Simulation summary

Crystal; Space group; System; Functional; Ionization potential [eV]
Sn2ZnBeAs4(101); I-42m, tetragonal; outermost layer half a plane of Sn, subsurface As, from the bulk band edges; r²SCAN; 4.95
Cr2Ba2CsF11(101); I4/mmm, tetragonal; outermost layer half a plane of Cs, subsurface 2 F, from the bulk band edges; r²SCAN+U; 5.73
Al2Ca3As4(110); C2/c, monoclinic; outermost layer As, subsurface Al, from the bulk band edges; HSE06; 4.12
PbSe; Cmcm; (111) surface, ending in PbSe over PbSe, from the bulk band edges; HSE06; 5.01
Cu5Bi2B4O14(111); P-1, triclinic; outermost layer O, subsurface Bi, from the bulk band edges; HSE06; 6.48
InAl3As4; P-43m; (110) surface, ending in As over 2 Al, from the bulk band edges; HSE06; 5.72
rhodium vanadate (RhVO4); Cmcm, orthorhombic; (112) facet, outermost layer half a plane of O, subsurface half a plane of O and O, from the bulk band edges; r²SCAN; 6.93
AgLaO2(10-10); P63/mmc, hexagonal; outermost layer AgO2, subsurface 2 La, from the bulk band edges; r²SCAN; 5.53
VBiPbO5(001); C2/m, monoclinic; outermost layer O, subsurface V, from the bulk band edges; HSE06; 8.11
FePS(100); P21/c, monoclinic; outermost layer S, subsurface Fe, from the bulk band edges; HSE06; 6.49
M'-type lutetium tantalate(11-1); -; outermost layer O, subsurface O, O and TaO, from the bulk band edges; HSE06; 8.48
tetragonal Pb2CsCl5(101); I4/mcm, tetragonal; outermost layer half a plane of Cl, subsurface Cl and Pb, from the bulk band edges; r²SCAN+rVV10; 7.03